DFT results

PBE+D3 gives B1 MgTe (P3121 starting geometry) a shear modulus (Hill average) of 34.06 GPa, a Young's modulus (Hill average) of 83.37 GPa and an energy relative to the rocksalt structure of 2.00 meV/atom.

PET-OMAD-S (machine-learned potential) predicts that BInN2 (P-4m2) has an elastic constant C44 of 129.8 GPa, a Poisson's ratio (Hill average) of 0.266, a longitudinal speed of sound in a polycrystal of 7.604 km/s, a transverse speed of sound in a polycrystal of 4.297 km/s and an elastic Debye temperature of 662.0 K.

rigid-ion Morse (force field) predicts that O2Si (P6222) has an energy relative to the P212121 structure of -46.21 meV/atom.

PBE predicts that zinc-blende InP (F-43m) (+2% biaxial strain in the (001) plane) (remark: doubtful: the gap is so narrow that the bands may be inverted) has a hole mass (harmonic mean over directions) of 0.056 m_e. Experimentally, unstrained InP (sphalerite, F-43m) has a hole mass of 0.4 m_e.